DFT results

| formula | symmetry | case | functional | remark | result |
|---|---|---|---|---|---|
| H transfer from adsorbed SiH3OC(CH3)(CHC(CH3)(O)) to the Si-terminated PtSi(011) surface (lattice constants b < a < c) to give SiH2OC(CH3)(CHC(CH3)(O))* and H* | - | - | r2SCAN+rVV10//rev-vdW-DF2 | the same calculation in rev-vdW-DF2 missed its lab check; a lower, chelated state may have been missed | Ea from the adsorbed reactant 0.31 eV |
| monoclinic hafnium oxide | - | Zr_{Hf} defect, spin magnetic moments of 0 and 1 μB in charge states 0 and -1, respectively | HSE06 | the host also self-traps holes; such energies were too low in their lab check | vertical emission energy for radiative hole capture at charge state -1 4.70 eV |
| vanadium trialuminide | #139 | Vac_{V} defect, D0_22 structure | r2SCAN + defect scattering theory | not checked against measurements; only the initial slope, as a whole at.% may add far less | orientationally averaged specific residual resistivity (dilute limit) 131 μΩ cm per at.%; Δρ0,a/c in the dilute limit 141 μΩ cm per at.%; dilute-limit defect resistivity per at.% for current along c 113 μΩ cm per at.% |
| Co-terminated fluorite CoSi2(100) with a flat, clean surface | - | primitive surface cell | PBEsol + Boltzmann transport | the same calculation in r2SCAN missed its lab check on pure metals | 1 − p, with p the Fuchs specularity parameter (0 for specular reflection) 0.368; thickness-normalized surface resistivity contribution, Δρ·t per surface, thick film 6.09 μΩ cm nm; surface diffuseness 1 − p of the unrelaxed structure (0 = fully specular) 0.378; dρ/d(1/t) per surface in the thick-film limit for specularity parameter p = 0 16.54 μΩ cm nm |
| Zn at the (10-12)[1-210] symmetric tilt grain boundary in hcp Ru | - | substituting for Ru, 5.84 solute atoms per nm² | LAK + Landauer transport | the same calculation in r2SCAN missed its lab check on pure metals' clean boundaries; may not be converged | ΔRA relative to the clean boundary 0.179 fΩ m²; specific resistance 0.729 fΩ m²; average electron reflection coefficient 56.0 %; Landauer conductance per unit cross-sectional area 0.7685 ×10¹⁵ S/m² |
| gas-phase dissociative ionization e⁻ + GaMe2(Me-amd) → GaMe(Me-amd)⁺ + CH3 + 2 e⁻ | - | Me-amd: N,N'-dimethylacetamidinato | B2GP-PLYP-D3(BJ)//ωB97X-D3(BJ) | not checked against measurements | thermochemical threshold at 0 K 8.35 eV |
| the aqueous equilibrium [Cr(H2O)6]³⁺ + C4H4O6²⁻ ⇌ [Cr(C4H4O6)(H2O)4]⁺ + 2 H2O | - | ligand, in any protonation state: L-tartrate | ωB97M-V/SMD//B3LYP-D4 with 12 explicit outer waters | this method missed its lab check; the method's mean absolute error on like measurements is 1.8 log units | log K for binding at 25 °C 8.6; standard reaction Gibbs energy at 25 °C -48.9 kJ mol⁻¹ |
| Ti(cyclo[CCHCHCHCHCH])(C6H6) adsorbed on N/Ti-terminated TiN(100) | - | - | optB88-vdW//rev-vdW-DF2 | the same calculation in rev-vdW-DF2 missed its lab check | formation energy (reference species: Ti(s), CH4(g), H2(g)) 11.09 eV |
| indium phosphide | - | Pd_{i} defect | DD-RSH-CAM | a lower state may be missing; less sure for a partly filled d or f shell; this method missed its lab check | (0/+1) donor level above the valence band 0.18 eV; donor ionization energy (0/+1) 1.27 eV |
| alpha-quartz silica | - | substitutional vanadium impurity at the Si site, charge -1, spin 1, about C2 symmetry, nucleus: O with 1 Si at 1.58 Å and 1 V at 1.86 Å, 1.86 Å from the atom with the most spin, mean of 4 alike | HSE06 | - | principal component of A(¹⁷O) with the smallest absolute value 2.09 MHz; ¹⁷O HFC principal value Aii (second largest in magnitude) 3.12 MHz; oxygen-17 hyperfine interaction tensor eigenvalue farthest from zero 6.52 MHz; core-polarization contribution to the ¹⁷O isotropic hyperfine coupling constant 1.31 MHz |
| rutile germanium dioxide | - | V_{O}-Si_{Ge} associate, charge 0, atom: Ge with 5 O at 1.90 to 1.95 Å, 1.7 Å from the defect | PBEsol ΔSCF on r2SCAN geometries | such values missed their lab check | Ge 2p XPS chemical shift relative to the defect-free host -0.78 eV |
| O_i defect in amorphous In-Ga-Zn oxide, cation ratio In:Ga:Zn = 1:4:1 | - | at a site where it rests at charge 0 as a peroxide ion, with O bonded to In at 2.17 Å, In at 2.23 Å, and O bonded to Ga at 1.93 Å, Ga at 2.02 Å | HSE06 | a learned potential made the glass; not checked against measurements, and a related check on crystals missed; the RPA puts such levels lower in energy; one site in one model | (-2/0) transition level below the conduction band 1.11 eV |
| CF4* → CF3* + F* on Cu(111) | - | - | harmonic transition-state theory on r2SCAN+rVV10//rev-vdW-DF2 | the same calculation in rev-vdW-DF2 missed its lab check on barriers | log₁₀ of the forward rate constant kf (s⁻¹) at 200 °C -4.5; log₁₀ of the forward rate constant kf (s⁻¹) at 300 °C -1.3; log₁₀ of the forward rate constant kf (s⁻¹) at 400 °C 1.0; common logarithm of the rate constant of the back reaction in s⁻¹ per site, at 300 °C and unit coverages -2.0; log10 γ at 300 °C, γ = reaction probability per gas-surface collision -14.3 |
| amorphous-phase Si2N2O | - | reaction Si-O + H2 → Si-H + H-O of one molecule with one Si-O bond, at one 1.68 Å bond selected for a low product energy, attacked Si coordinated by 3 O and 1 N, leaving O by 2 Si, Si–O–Si angle 89° | rev-vdW-DF2 on r2SCAN+rVV10 geometries | the same calculation in r2SCAN+rVV10 missed its lab check on reaction energies; a learned potential made the glass; other bonds change too | reaction energy relative to the gas-phase molecule and the pristine glass (negative = exothermic) 0.00 eV |
| amorphous In-Ga-Zn oxide (In:Ga:Zn = 10:1:1) | - | In atom (bonded to 6 O at 2.12 to 2.32 Å), defect-free, quenched sample 4 | HSE06 on r2SCAN geometries | such values missed their lab check, which had only other elements; a learned potential made the glass | indium-115 quadrupolar coupling C_Q -101 MHz |
| ruthenium aluminide | #221 | step running parallel to [011] on Al-terminated (100) terraces, unreconstructed, one layer high, from the vicinal (6 -1 1) surface with terraces 12.6 Å wide, third lowest-energy edge termination in PBEsol at midway chemical potentials, whose least coordinated atom is Al with 7 neighbours, with 1 fewer Al atom per period than the crystal and its terraces would have | PBEsol | - | drop in ledge energy per repeat length on geometry optimization -311 meV; number of missing neighbors within 3.09 Å per step period, in excess of those of the terraces 4; translational period parallel to the ledge 4.21 Å; step height 2.98 Å |
| 4H-SiC | P63mc | interstitial Ta, 4H polytype, charge 0, spin 1/2, about C3v symmetry, nucleus: Ta with 6 C at 2.19 to 2.36 Å and 6 Si at 2.25 to 2.48 Å, part of the defect and with the most spin | DD-PBE0 on HSE06 geometries | transition-metal guests' couplings missed their lab check; the orbital term is left out, and may be large; the isotropic part lacks core polarization | tantalum-181 axial hyperfine constant (A∥ − a)/2 30.0 MHz |
| the aqueous cleavage of the In-O bond of InF2(H2O)-OIn(OH)2(H2O) (a cluster model of In2O3) by OH⁻ | - | 3 further explicit waters, etchant at 1 mol/L, hydrolysis | B3LYP-D4/C-PCM | this method missed its lab check; the metal has fewer neighbors than in many solids, so may react far more easily than its film; the metal may hold too few waters; ωB97M-V's barriers on metals are below measured ones; forms with a further bridge, which can be much lower, were left out | Gibbs free energy rise ΔG (25 °C, between the two barrier-defining points of ωB97M-V) 38.0 kJ mol⁻¹ |
| silicon | - | O_{i}-Pt_{Si} associate, charge -1, spin 1/2, about Cs symmetry, nucleus: Si with 4 Si at 2.33 to 2.37 Å, 3.99 Å from the atom with the most spin, mean of 2 alike | DD-PBE0 on HSE06 geometries | sensitive to the k-mesh; rough, as it's sensitive to the k-mesh; the isotropic part lacks core polarization | ²⁹Si isotropic hyperfine coupling constant -15.6 MHz; ²⁹Si anisotropic HFCC A_aniso (A∥ = A_iso + 2A_aniso) -2.97 MHz |
| OH-terminated amorphous InGaZnO4 (6.9 OH nm⁻²) | - | reaction O-[C3H9Si]* + MoO2Cl2 → O-MoO2Cl* + [C3H9Si]Cl at a full inhibitor layer of (dimethylamino)trimethylsilane (bound by SiMe3(NMe2) + H* → SiC3H9* + C2H7N; 3.4 per nm²), 1.16 nm² surface unit cell | r2SCAN+rVV10 | not checked against measurements; one patch of a glass that a learned potential made; the slab has a lower form | energy of the transition state with respect to the separated reactants 1.75 eV; Ea from the adsorbed state 2.08 eV; reaction energy from the separated reactants to the adsorbed products 1.38 eV; ΔEr for non-interacting reactants going to non-interacting products -0.47 eV |
| gaseous Ni(C2H4)(CO)2 | - | name: dicarbonyl(ethylene)nickel | r2SCAN-D4//ωB97X-D3(BJ) | not checked against measurements; the double hybrid and the other functionals disagree | vertical IE 8.51 eV; IP_ad 8.36 eV |
| ZnCl2 adsorbed on Ni(111) | - | - | rev-vdW-DF2 | some starts fell apart, so it may be short-lived | shortest Zn–Ni bond length between adsorbate and surface 2.43 Å; shortest Cl–Ni bond length between adsorbate and surface 2.31 Å; adsorbate Zn–Cl bond length 2.36 Å |
| gas-phase reaction Zn(C2H5)(hfac) → Zn(C2H5) + hfac | - | hfac: hexafluoroacetylacetonate | ωB97M(2)//PBE0-D3(BJ) | not checked against measurements | ΔrH(298 K) 437.0 kJ mol⁻¹ |
| zinc selenide | #216 | substitutional Mg solute on the Zn site at a coherent (111) twin boundary, rotational twin, charge state 0 | r²SCAN | - | net atomic charge of Mg from Bader analysis, site nearest the fault plane 1.64 e; shortest interatomic distance from Mg at the site adjacent to the fault plane (closest site) 2.544 Å; Q_Bader(Mg), far from the fault 1.64 e; Mg nearest-neighbour distance far from the fault plane 2.541 Å; defect relaxation volume away from the fault, in the bulk-like region 6.8 Å³ |